First-principles data

r²SCAN gives ordered Al0.4Ga0.6N [Imm2] a S-wave velocity of the polycrystalline material of 4.879 km/s and a Debye temperature from elastic wave velocities of 725.2 K.
PET-MAD-S 1.6 (machine-learned potential) predicts that GaTlCl5F [P1] has a S-wave velocity of the polycrystalline material of 1.953 km/s and a Debye temperature from elastic wave velocities of 230.5 K.
PET-OMat-S (machine-learned potential) gives Co4As2P2SeS3 [P1] a S-wave velocity of the polycrystalline material of 4.080 km/s and a Debye temperature from elastic wave velocities of 553.9 K.
PBEsol predicts that Pt5Cr [P4/mmm] has a S-wave velocity of the polycrystalline material of 2.240 km/s and a Debye temperature from elastic wave velocities of 308.0 K.
r²SCAN gives B5N4As [I-4] a S-wave velocity of the polycrystalline material of 8.114 km/s and a Debye temperature from elastic wave velocities of 1367 K.
r²SCAN predicts that Pb3Zn2SeSTe3 [Cm] has a S-wave velocity of the polycrystalline material of 1.302 km/s and a Debye temperature from elastic wave velocities of 136.2 K.
HSE06 predicts that AlGaZnSc [Pmmm] has a S-wave velocity of the polycrystalline material of 3.683 km/s and a Debye temperature from elastic wave velocities of 471.2 K.
PBEsol gives Rh5Ni [P-6m2] a S-wave velocity of the polycrystalline material of 3.020 km/s and a Debye temperature from elastic wave velocities of 427.1 K.
PET-OMAD-S (machine-learned potential) predicts that NaLiZrSe3 [C2/m] has a S-wave velocity of the polycrystalline material of 2.352 km/s and a Debye temperature from elastic wave velocities of 277.6 K.
LDA predicts that GaAlTe3 [Cc] has a S-wave velocity of the polycrystalline material of 1.915 km/s and a Debye temperature from elastic wave velocities of 202.8 K.
PET-OMAD-S (machine-learned potential) predicts that MgCa7Si4 [P-43m] has a S-wave velocity of the polycrystalline material of 3.432 km/s and a Debye temperature from elastic wave velocities of 371.0 K.
WC predicts that Mg3Se2Te [Imm2] has a S-wave velocity of the polycrystalline material of 1.994 km/s and a Debye temperature from elastic wave velocities of 218.0 K.
WC gives SrO3 [Aea2] a S-wave velocity of the polycrystalline material of 2.064 km/s and a Debye temperature from elastic wave velocities of 286.2 K.
PBEsol gives HgSnSrO2Cl2 [Cm] a S-wave velocity of the polycrystalline material of 1.613 km/s and a Debye temperature from elastic wave velocities of 195.6 K.
PET-OMAD-S (machine-learned potential) gives HgIn2Te2Se2 [P2] a S-wave velocity of the polycrystalline material of 1.512 km/s and a Debye temperature from elastic wave velocities of 158.9 K.
PBEsol gives GePtS3Se [C2/m] a S-wave velocity of the polycrystalline material of 2.393 km/s and a Debye temperature from elastic wave velocities of 289.5 K.